DFT results

RPBE + harmonic transition-state theory on rescaled r²SCAN geometries and vibrations predicts that O interstitial migration in RhSi (Pnma, orthorhombic) (fastest diffusion direction [010], 1 bar O2, dilute limit assumed, compound formation neglected) (remark: not checked against measurements; rough, as the barrier is comparable to kT) has a log10 permeability in atoms/(m·s) at 100 °C of 6.8, a log10 permeability in atoms/(m·s) at 400 °C of 11.5 and a log10 permeability in atoms/(m·s) at 800 °C of 13.8. r²SCAN+rVV10 gives a surface Si atom (bonded to 3 O, and to Si of the adsorbate; 3.3 Å below the adsorbate-free surface's top heavy atom) beside reacted SiCl2 (inserted into a surface Si-O bond) on amorphous SiO2 with 4.1 OH groups/nm² (surface coverage 0.69 nm⁻²) (remark: one small patch, and a learned potential made the glass; the surface is metastable, as it has a lower form; other products may be lower) a shortest Si–O bond of 1.62 Å, a longest Si–O bond length of 1.63 Å and a Si–Si bond distance to the adsorbed species of 2.40 Å. DLPNO-CCSD(T)/CBS//B3LYP-D4 plus ωB97M-V/SMD solvation predicts that the wet-etch step in which HF in water breaks the Si-O bond of the SiO2 cluster model Si(OH)F2-OSiH3 (extra explicit waters: 3, etchant: 1 M, mechanism: associative, path: alternative to the lowest found) (remark: this method missed its lab check) has a largest free energy barrier at 25 °C measured from the reactants or any preceding minimum of 46.0 kJ mol⁻¹. r²SCAN+rVV10 gives the band of the wag of SiH2 bonded to C and Si (mixed with the C-Si stretch of SiH2 bonded to C and Si; one mode per cell) at the reacting site after the step Si2H6(g) → Si2H5* + H* (at the two atoms of one dimer (bare Si and bare C)) on clean Si(001)-2×1 (2.4 nm² cell) (remark: the product may have lower forms) a harmonic frequency of 744 cm⁻¹. HSE06 gives B2 ZnLa (r²SCAN geometry) (remark: the lattice has imaginary phonons at 295 K in one or more functionals) a vF (Fermi-surface average) of 6.06 ×10⁵ m/s. r²SCAN+rVV10//rev-vdW-DF2 gives the surface reaction IrH(PF3)4(ads) + H(ads) → Ir(PF3)4(ads) + H2(ads) on Al/Ir-terminated IrAl(110) (remark: the same calculation in rev-vdW-DF2 missed its lab check; only an estimate, as no saddle converged) an activation energy relative to the separately adsorbed reactants of 2.20 eV. optB88-vdW//rev-vdW-DF2 predicts that AlHI adsorbed on Al/Sc-terminated Al3Sc(111) (remark: the same calculation in rev-vdW-DF2 missed its lab check) has a formation energy from bulk Al and gaseous HI of -2.08 eV. r²SCAN+rVV10 predicts that a short-circuited NbN(111)/Zn0.67Mg0.33O(0001)/NbN(111) capacitor with a wurtzite film and Nb-terminated electrodes (8 cation planes thick, ordered alloy with zigzag chains of the rarer cation, rock-salt NbN strained to fit the film, single domain, at the interface that the polarization points toward) (remark: not checked against measurements; an interface reacted; the film reconstructed here) has a distance between the film's outermost cation plane and the first electrode plane of 2.38 Å, a Δz_buckling (first electrode layer) of 0.36 Å, a Bader charge summed over the near half of the electrode, per interface area of 6.99 e/nm², an average atoms-in-molecules (AIM) charge q(O) of the film's outermost oxygen of -1.41 e and a maximum O–cation rumpling at the film's termination (positive for O outward) of 1.47 Å. HSE06 on r²SCAN geometries gives an O atom (bonded to 3 In and 1 Zn; 3.05 Å from the defect) at an O vacancy holding one H (charge -1; as H on metal; the missing O was bonded to 3 In; nearest metals Ga at 1.6 Å, In at 2.1 Å, In at 2.1 Å, In at 2.2 Å and In at 3.9 Å) in a-InGaZnO (In:Ga:Zn = 10:1:1) (remark: such values missed their lab check; a learned potential made the glass; it may ionize in a larger cell; metals trap two of the electrons, and in HSE06 such forms are almost never as stable as charge +1) a ¹⁷O quadrupolar coupling constant C_Q of 2.34 MHz. HSE06 gives C on O's site next to N on O's site in α-Al2O3 (R-3c) (charge 0, spin 1/2, about C1 symmetry, nucleus: Al with 5 O at 1.84 to 2.01 Å and 1 N at 1.92 Å, 2.81 Å from the atom with the most spin) (remark: the isotropic part lacks core polarization) a ²⁷Al principal hyperfine constant Aii (smallest in magnitude) of 58.3 MHz, a principal ²⁷Al hyperfine coupling of second-largest magnitude of 59.1 MHz and a largest-magnitude principal component of A(²⁷Al) of 70.3 MHz. HSE06 predicts that near-interface P_In in an Al2O3/InP(001) stack with an In-terminated InP surface (0.9 Å into the InP from interface 1, the upper cation-terminated (001) face of InP against Al2O3, at a site bonded to 3 O + 2 P) (remark: one site in one model; this method missed its lab check; includes rebonding) has a vertical CTL from q = -1 to q = 0 with respect to the InP VBM of 0.30 eV, a reorganisation energy released in charge state 0 after vertical charge transition from -1 of 0.80 eV and a ΔQ = (Σ mi ΔR_i²)^½ between charge states 0 and -1 of 7.3 amu^½ Å. transition-state theory on rev-vdW-DF2//r²SCAN+rVV10 gives the reaction [C5H4N]* + MoO2Cl2 → Cl* + [C5H4N]MoO2Cl* at a full inhibitor layer of pyridine (bound by pyridine → C5H4N* + H*; 3.8 per nm²) on bare C54 TiSi2(001) surface (1.57 nm² periodic slab, gas held at 10 Pa) (remark: not checked against measurements; from a constrained structure, not a true saddle; the adsorbed precursor is ionized, so this holds only at about one per cell; the slab has a lower form; with estimated vibrations) a log10 of the rate constant from the adsorbed state in s⁻¹ at 400 °C of 3.4.